Simulation summary

[DFT (LDA)] tetragonal CuAl2Se4 (space group I-4): crystal density = 4.72 g/cm³, decomposition energy (negative if stable) = 73 meV per atom, density of states at the Fermi level = 0.80 per eV per atom